When the 4H-silicon carbide(101̄0) surface (5.3 Å layer with hydrogen surface passivation) is calculated with GGA-PBEsol, the ionization potential (IP) is 5.09 eV. When the indium nitride(110) surface in F4̄3m (7.1 Å slab) is calculated with DFT-LDA, the ionization potential (IP) is 5.63 eV. We ran r2SCAN+rVV10 on an isolated sheet of 1T-PtSSe (layer count 1) (remark: doubtful) and found that its ionization potential (IP) is 5.93 eV. We ran PBE0@PBE on the c-boron nitride(110) surface (7.6 Å slab) and found that its ionization potential (IP) is 7.88 eV.